First-principles data

| Formula | Space group | Case | Functional | Remark | Result |
|---|---|---|---|---|---|
| Co₄CuAgAl₂ | Cmmm | +1.5% biaxial strain in the (001) plane | mBEEF | - | N(E) within ~0.2 eV of E_F 0.367 states/eV per atom; electron spin polarization in an energy window around E_F -2.19 %; highest spin magnetic moment among all atomic sites 1.576 μ_B |
| Sr₃Ga₃Ge₂SbO₁₄ | P321 | - | HSE | - | calculated energy gap 5.05 eV |
| PdAg3N | Pm-3m | - | SevenNet-l3i5 (machine-learned potential) | - | speed of sound (longitudinal, polycrystalline) 4.616 km/s; polycrystalline shear wave velocity 2.082 km/s; elastic-constant Debye temperature T_D 279.7 K |
| MgZnSSe | Pmm2 | -1% biaxial strain in the (001) plane | GGA-PBEsol | - | calculated energy gap 1.97 eV |
| Nb₃VAu₃ | P-6m2 | - | r²SCAN | not the ground state; doubtful: two programs disagree under PBEsol | mixing energy relative to Nb₄Au₃ and V₄Au₃ in the P6/mmm structure 3.175 meV atom⁻¹ |
| ordered Sc₀.₅In₀.₅N | P3m1 | -4.5% uniaxial strain along [1-100] | r²SCAN | - | calculated direct band gap 1.636 eV |
| Fe2AuC | C2/m | - | PET-OMat-S (machine-learned potential) | - | volume per atom 11.6 Å³ per atom |
| BaLa₂Cd | P4mm | - | PET-MAD-S 1.6 (machine-learned potential) | - | bulk modulus K 25 GPa |
| ZrTe2S6 | C2/m | -3% biaxial strain in the (001) plane | PET-OMat-S+D3(BJ) (machine-learned potential) | - | E_strained − E_unstrained 9.419 meV atom⁻¹; direction-averaged in-plane stress σ_ip (positive for tension) -2.300 GPa |
| TiNbVW | F-43m | - | vdW-DF3-opt2 | - | N(E) within ~0.2 eV of E_F 1.657 states/eV per atom; avg. Fermi velocity v_F 3.864 10⁵ m/s; G_H 47.15 GPa; Hill Young's modulus E_H 130.7 GPa; c11 272.1 GPa; c12 150.3 GPa |
| Pb3HgTe4 | Pm | - | SevenNet-l3i5 (machine-learned potential) | doubtful: it relaxed to a cell whose proportions differ from the given one's by over 8% | enthalpy of formation -0.25 eV per atom |
| Mg2SiGeSb4 | I-4 | - | SevenNet-l3i5 (machine-learned potential) | - | enthalpy of formation -0.05 eV per atom |
| Sc₄BiAs₂Te | Cmmm | - | r2SCAN+SOC | - | volume per atom 23.4 Å³ per atom |
| SrCa₂As₂ | P-3m1 | - | PET-OMAD-S (machine-learned potential) | - | G_H 21.15 GPa; Hill Young's modulus E_H 53.50 GPa; c11 71.08 GPa; c12 29.16 GPa; c13 28.57 GPa; c33 40.76 GPa |
| SrLu2S2H4 | I4/mmm | -0.5% uniaxial strain along [100] | r²SCAN | - | volume per atom 14.5 Å³ per atom |
| ordered Ge₀.₁₂₅Si₀.₈₇₅ | Cm | - | M06-2X | - | calculated direct band gap 3.333 eV |